Simulation summary

[mBJ] Al1 Nb1 O8 Ta1 Y1 [P2] (remark: doubtful): mean electron mass = 4.93 m_e
[rev-vdW-DF2] Mo1 Te4 W1 [P-6m2], -1.6% biaxial strain in the (0001) plane: calculated smallest direct gap = 1.059 eV
[PBE] CrB-type CaSi [Cmcm]: density of states within about 0.2 eV of the Fermi level = 0.452 states/eV per atom, mean Fermi velocity = 3.730 10⁵ m/s
[r2SCAN] Co2 O1 S1 [P-4m2], no spin: density of states within about 0.4 eV of the Fermi level = 0.997 states/eV per atom
[PBE+D3(BJ)] Ge1 S1 Se3 Sn1 [Pm], +0.8% biaxial strain in the (001) plane: lattice constant a = 6.408 Å, lattice constant b = 3.714 Å, lattice constant c = 11.67 Å, density = 5.504 g/cm³, mean distance to the nearest neighbour = 2.592 Å, shortest distance from Ge to its first shell of neighbours = 2.482 Å
[PET-OMat-S (machine-learned potential)] Fe1 Hf6 S1 Te1 [P-6]: bulk modulus = 118 GPa
[LDA] Ga1 O4 Sc1 Zn1 [R3m]: calculated band gap = 2.41 eV
[PET-OMat-S (machine-learned potential)] TiMn2NbO8 [Cmmm] (remark: not the ground state): volume = 11.0 Å³/atom
[LDA] S3 Te1 Zr2 [Pmn2₁]: calculated band gap = 0.00 eV
[PBE] VNbC2 [Fd-3m]: energy of formation = -0.52 eV/atom
[PBEsol] Al2 As1 Ga2 N3 [Cm] (remark: doubtful: it includes the strain energy of another functional's geometry): energy of formation = -0.50 eV/atom
[HSE03] Ba1 O2 Sn1 [P4mm], -2.25% biaxial strain in the (001) plane, other dimensions held: calculated band gap = 1.38 eV